compound	case	functional	remark	Fermi contact coupling A_iso of ¹⁷O [MHz]	smallest-magnitude ¹⁷O A-tensor principal component [MHz]	¹⁷O HFC tensor principal value of intermediate magnitude [MHz]	largest-magnitude principal value of the ¹⁷O hyperfine tensor [MHz]
non-crystalline InGaZnO4	O atom (neighbours Ga at 1.82 Å (which has 3 O), Ga at 1.83 Å (4 O), In at 2.17 Å (6 O); 2.75 Å from the defect) at an O vacancy (charge +1; the missing O was bonded to 1 Ga and 3 Zn; nearest metals Ga at 1.6 Å, Zn at 2.0 Å, Zn at 2.7 Å, Zn at 2.8 Å and Ga at 3.6 Å)	LAK on r²SCAN geometries	not checked against measurements; a learned potential made the glass; this form is never the stable one in HSE06	-31.4	-19.8	-20.1	-54.5